First-principles data

Compound	Space group	Case	Theory	Remark	Substitution energy E_sub [eV]
In6Ga2As5Sb3	Pm	Te_Sb (next to 1 Ga and 3 In), 1 in every 6 substituted	DFT (r2SCAN)	doubtful	-0.04
Au2CuIn2Sn	P-4m2	Zn_Cu, 1 in every 4 substituted	r²SCAN+SOC	doubtful: it includes the strain energy of another functional's geometry	-0.72
Sn2GeS2Se4	P3m1	Ga substituting for Sn (next to 3 S and 3 Se), 1 in 8	r²SCAN+D3(BJ)-ATM	-	0.59
niobium diselenide (NbSe2)	P63/mmc	Sn_Nb (site 2 of 2), 1 in every 12 substituted	r²SCAN+rVV10	doubtful: it includes the strain energy of another functional's geometry	3.57
VCoSi	P63mc	Zr substituting for V, 1 in 12	DFT-PBEsol	-	-0.25
Nb4O5	P42/nmc	Lu substituting for Nb, 1 in 16	DFT (r2SCAN)	-	-1.38
L12 ZrRh3	Pm-3m	Na substituting for Zr, 1 in 8	DFT (r2SCAN)	doubtful	4.42
Hf5TiC3N3	P3m1	O_C (site 1 of 3), 1 in every 9 substituted	hybrid DFT (HSE06)	-	-3.44
BaNbP2O8	C2/m	Cl_O (site 2 of 3), 1 in every 24 substituted	SCAN+rVV10	doubtful: it includes the strain energy of another functional's geometry	3.97
SrCa2Ga2	I4/mmm	La_Sr, 1 in every 5 substituted	DFT (r2SCAN)	-	-0.11
chalcopyrite CuBS2	-	Zn at the B position, substitution level 1/10	hybrid DFT (HSE06)	doubtful: it includes the strain energy of another functional's geometry	0.43
CsCl-type nickel monoaluminide	-	Ta_Ni, 1 in every 16 substituted	DFT (r2SCAN)	-	2.89